Simulation summary

Q: What does rev-vdW-DF2 give for HCN (space group Imm2)?
A: The density is 1.13 g/cm³ and the energy above competing phases is 483 meV/atom.

Task: estimate the r²SCAN+rVV10 result for Ag1 C1 N1 O1 (space group Cmcm).
Answer: lowest optical vibration 20 cm⁻¹, highest vibration at Γ, with the longitudinal shift 2207 cm⁻¹, total width of the hyperbolic ranges 173 cm⁻¹ and lowest polar vibration 47 cm⁻¹